When trigonal LaMgNi2Ge2 in P-3m1, no. 164 is calculated with r2SCAN, the intraband plasma energy at the r2SCAN level is 4.45 eV, the line resistivity at 8 nm linewidth and 300 K (square cross-section, r2SCAN) is 50.8 μΩ-cm, the Ziman resistivity ρe-ph at T = 77 K (r²SCAN) is 9.75 μΩ-cm, the τ_Drude (300 K, r2SCAN) is 5.3 fs, the r2SCAN relative temperature coefficient of the electron-phonon resistivity, d(ln ρ)/dT, at 300 K is 0.346 % per K and the electrical resistivity anisotropy ratio (max/min) is 2.10.
When hexagonal Sm2NiP2 in P6_3/mmc, no. 194 is calculated with r2SCAN, the intraband plasma energy at the r2SCAN level is 2.61 eV, the line resistivity at 8 nm linewidth and 300 K (square cross-section, r2SCAN) is 56.5 μΩ-cm, the resistivity due to phonon scattering at 77 K, calculated with Ziman's formula is 5.41 μΩ-cm, the τ_Drude (300 K, r2SCAN) is 18.5 fs, the r2SCAN relative temperature coefficient of the electron-phonon resistivity, d(ln ρ)/dT, at 300 K is 0.375 % per K and the ratio of the largest to the smallest principal resistivity calculated with r2SCAN is 2.53.
We ran r2SCAN on hexagonal BaSn2 in P6_3/mmc, no. 194 and found that its intraband plasma energy at the r2SCAN level is 3.45 eV, its line resistivity at 8 nm linewidth and 300 K (square cross-section, r2SCAN) is 77.7 μΩ-cm, its resistivity due to phonon scattering at 77 K, calculated with Ziman's formula is 12.21 μΩ-cm, its τ_Drude (300 K, r2SCAN) is 7.5 fs, its r2SCAN relative temperature coefficient of the electron-phonon resistivity, d(ln ρ)/dT, at 300 K is 0.340 % per K and its ratio of the largest to the smallest principal resistivity calculated with r2SCAN is 1.16.
We ran the bands' velocities (r2SCAN, with PBEsol's spin-orbit correction) on trigonal Sn2Se3 in P-3m1, no. 164 and found that its intraband plasma energy at the r2SCAN level is 2.54 eV.